crystal; symmetry; theory; result
monoclinic K3SmF6; P21/c, #14; r2SCAN; "conduction-band density-of-states effective mass 0.58 mₑ; effective density of states for electrons at T = 300 K 1.1e+19 per cm³; energy separation to the next conduction band 1.47 eV; mh 34 mₑ; hole DOS effective mass 29 mₑ; effective density of states in the valence band at 300 K 3.8e+21 per cm³"
triclinic KNiPaS4; P-1, #2; r2SCAN; formation energy from the elements -1.40 eV atom⁻¹